hcp zinc (space group P63/mmc) | SCAN (remark: the same as without the splitting, since it has no polar mode) | highest phonon at Γ with LO-TO splitting 133 cm⁻¹
aluminum nitride | r2SCAN0 | highest phonon at Γ with LO-TO splitting 955 cm⁻¹ [expt.: zone-centre LO phonon = 910 cm⁻¹]
C (space group Fd-3m) | r2SCAN | highest phonon at Γ with LO-TO splitting 1324 cm⁻¹ [expt.: zone-centre LO phonon = 1332 cm⁻¹ (diamond)]
cubic BAs (space group F-43m) | revPBE+D3 | highest phonon at Γ with LO-TO splitting 715 cm⁻¹ | LO phonon at Γ 715 cm⁻¹ [expt.: zone-centre LO phonon = 714 cm⁻¹ (zinc blende, Raman scattering)]
chalcopyrite copper indium sulfide (space group I-42d) | HSE06+D3 | highest phonon at Γ with LO-TO splitting 366 cm⁻¹
xenotime erbium phosphate | PBE+D3 | highest phonon at Γ with LO-TO splitting 1157 cm⁻¹
Ti2AlC MAX phase | optB86b-vdW (remark: the same as without the splitting, since it is a metal in optB86b-vdW) | highest phonon at Γ with LO-TO splitting 651 cm⁻¹
ZrSnS3 (space group Pnma) | revPBE (remark: it relaxed far from the starting structure) | highest phonon at Γ with LO-TO splitting 317 cm⁻¹
indium phosphide | RPBE | highest phonon at Γ with LO-TO splitting 313 cm⁻¹ | LO phonon at Γ 313 cm⁻¹ [expt.: zone-centre LO phonon = 345 cm⁻¹ (bulk reference value)]
magnesium oxide | RPBE | highest phonon at Γ with LO-TO splitting 662 cm⁻¹ | LO phonon at Γ 662 cm⁻¹ [expt.: zone-centre LO phonon = 718 cm⁻¹ (cubic, 298 K)]
Ta3N5 (space group Cmcm) | r2SCAN | highest phonon at Γ with LO-TO splitting 954 cm⁻¹
2H-tungsten diselenide (space group P63/mmc) | PBE+U | highest phonon at Γ with LO-TO splitting 300 cm⁻¹
sulvanite Cu3VS4 (space group P-43m) | PBE0 | highest phonon at Γ with LO-TO splitting 477 cm⁻¹
vacancy-ordered double perovskite cesium tin(IV) iodide | HSE06+D3 | highest phonon at Γ with LO-TO splitting 187 cm⁻¹
kyawthuite (BiSbO4) (space group C2/c) | r2SCAN, harmonic | highest phonon at Γ with LO-TO splitting 774 cm⁻¹
perovskite potassium magnesium fluoride | r2SCAN | highest phonon at Γ with LO-TO splitting 567 cm⁻¹
rock-salt TiN (space group Fm-3m) | vdW-DF3-opt2 (remark: the same as without the splitting, since it is a metal in vdW-DF3-opt2) | highest phonon at Γ with LO-TO splitting 530 cm⁻¹
wolframite-type magnesium tungstate (space group P2/c) | HSE06+D3 | highest phonon at Γ with LO-TO splitting 959 cm⁻¹
lithium nickel phosphate (space group Pnma) | RPBE | highest phonon at Γ with LO-TO splitting 1090 cm⁻¹
xenotime terbium phosphate | r2SCAN+D4 | highest phonon at Γ with LO-TO splitting 1189 cm⁻¹
tetragonal BiOCl (space group P4/nmm) | r2SCAN+rVV10, harmonic | highest phonon at Γ with LO-TO splitting 541 cm⁻¹
rock-salt niobium carbide | HSE06+D3 (remark: the same as without the splitting, since it is a metal in HSE06+D3) | highest phonon at Γ with LO-TO splitting 580 cm⁻¹
fluorite calcium fluoride | r2SCAN | highest phonon at Γ with LO-TO splitting 471 cm⁻¹ | LO phonon at Γ 471 cm⁻¹ [expt.: zone-centre LO phonon = 474 cm⁻¹ (fluorite, 100 K)]
monoclinic nickel tungstate | PBE+D3 | highest phonon at Γ with LO-TO splitting 824 cm⁻¹